DFT results

1. Si(111) fully capped with H on top Si sites, 7.8 nm⁻² of which have been exchanged for F, one impact of a neutral 50 eV Ar atom, incident along the normal, on a line that passes 1.72 Å from F 1.6 Å above the top and 1.72 Å from Si at the top, slab at 0 K, depths below the host's highest atom, negative above it: r2SCAN molecular dynamics (remark: one trajectory, not a mean) kinetic energy of the target slab 27.7 fs into the simulation 8.18 eV, kinetic energy of the target slab 28.7 fs into the simulation 12.70 eV, kinetic energy of the target slab 115.2 fs into the simulation 10.03 eV, kinetic energy of the target slab 212.3 fs into the simulation 9.74 eV, kinetic energy of the target slab 338.3 fs into the simulation 8.03 eV, kinetic energy of the target slab 506.3 fs into the simulation 6.46 eV
2. HF-induced Si-Br cleavage in Si(SiH3)3-Br (halogen-etched Si cluster model, aqueous), 6 further explicit waters, etchant at 1 mol/L, associative path: LC-ωPBE-D3(BJ)/SMD//B3LYP-D4 (remark: this method missed its lab check; the change with temperature is unreliable; rough, as its top isn't a saddle) log10 of the reaction rate per bond in 1/s from the Eyring equation at 80 °C with 1 M etchant 6.2
3. tetragonal SrTiO3, point defect Mn_Ti, charge 0, spin 3/2, about C1 symmetry, nucleus: Mn with 6 O at 1.86 to 1.96 Å, part of the defect and with the most spin: DD-PBE0 on HSE06 geometries (remark: transition-metal guests' couplings missed their lab check; some of the distortion may be the host's own; its structure isn't quite that of the measured centre; the orbital term is left out, and may be large) A_iso(⁵⁵Mn) -125 MHz, dipolar part T of the ⁵⁵Mn hyperfine interaction (A∥ = a_iso + 2T) 0.87 MHz
4. interstitial Cl in amorphous In-Ga-Zn oxide (In:Ga:Zn = 1:4:1), Fermi level at the conduction band minimum, against ½Cl2: HSE (remark: a learned potential made the glass; not checked against measurements) σ of the defect formation energy E^f over all sampled sites for q = -1 0.55 eV
5. MoO2F2* → MoOF2* + O* on Mo(110) precovered with 10.7 CO/nm², 1.12 nm² cell: RPBE//rev-vdW-DF2 (remark: the layer rearranges into a higher form than its reference, and a lower one may exist; any barrier to entering the layer is left out) TS energy vs. gas-phase reactant 1.49 eV
6. the reaction RuOF4* → RuF4* + O* on Ru(0001) precovered with 11.8 H per nm², 1.02 nm² cell: RPBE//rev-vdW-DF2 activation barrier relative to the adsorbed reactant 0.22 eV, TS energy vs. gas-phase reactant -1.05 eV, E_TS(covered) − E_TS(clean), both relative to the gas phase 1.89 eV
7. C [Fd-3m], Ge on C's site next to Mg on C's site, net spin 1 μB at charge -1 and 0 μB at charge -2: HSE (remark: it has rearranged away from the named sites; the pair isn't bound at some charges) ΔQ in the one-dimensional configuration coordinate diagram (-1/-2) 0.92 amu^½ Å, largest atom displacement on changing charge state, -1/-2 0.11 Å
8. Si0.5Ge0.5(100)-(2×1), with one H on each dimer atom, etch step (*Ge)2(*SiH)Ge• + COF2(g) → (*Ge)2(*SiH)GeF + COF(g) (the dangling bond taking F from COF2), 1.22 nm² cell: r2SCAN+rVV10 (remark: not checked against measurements; one random arrangement of the alloy) binding energy of the reactant to the surface (negative if bound) -0.23 eV, overall reaction energy (isolated reactants to isolated products) 0.44 eV, ΔE (separated reactants → adsorbed products) 0.14 eV, energy required to desorb the volatile reaction product 0.31 eV